Simulation summary

HSE06 run on Sc3GeS2, thin (001)-oriented layer, ~11 Å thick ({110} of the parent cubic lattice) finished: work function = 2.46 eV
PBEsol run on Ti4AgZn, (110) film, about 8 Å thick, with Li for the outermost Ag (remark: doubtful: the cells may be in different spin or electronic states, so their differences needn't come from the stated change) finished: work function = 3.92 eV